Computed values

## MgHgZn2TeSe3 [Cm], +1.5% biaxial strain in the (001) plane
HSE06 hybrid DFT results
theoretical smallest direct gap: 1.739 eV
hole mass (harmonic mean over directions): 0.305 m_e
energy relative to the unstrained cell: 1.963 meV/atom
mean in-plane stress, positive in tension: 0.833 GPa

## C9H8ClNO3 [P-1]
HSE06+D3 results
theoretical smallest direct gap: 4.413 eV